Computed values

- Cs₃ScBr₆ (No. 225): r2SCAN+rVV10 computed band gap volume deformation potential -0.99 eV, pressure derivative of the band gap 60.0 meV per GPa, computed hydrostatic deformation potential of the lowest direct gap (dE_g^dir/dlnV) -1.02 eV
- MgBe2As2 (P-3m1): r2SCAN+rVV10 computed band gap volume deformation potential 1.10 eV, pressure derivative of the band gap -13.3 meV per GPa, computed hydrostatic deformation potential of the lowest direct gap (dE_g^dir/dlnV) -3.18 eV
- Na₂BF₃(BF₄)₂ (No. 1): r2SCAN meta-GGA computed band gap volume deformation potential -2.39 eV, pressure derivative of the band gap 152.7 meV per GPa, computed hydrostatic deformation potential of the lowest direct gap (dE_g^dir/dlnV) -2.19 eV
- ScAlO3 (R3c): r2SCAN meta-GGA computed band gap volume deformation potential -1.01 eV, pressure derivative of the band gap 5.4 meV per GPa, computed hydrostatic deformation potential of the lowest direct gap (dE_g^dir/dlnV) -2.13 eV
- Cs₂AlF₅ (dicesium pentafluoroaluminate) (No. 123): r2SCAN meta-GGA computed band gap volume deformation potential -3.21 eV, pressure derivative of the band gap 119.3 meV per GPa, computed hydrostatic deformation potential of the lowest direct gap (dE_g^dir/dlnV) -3.91 eV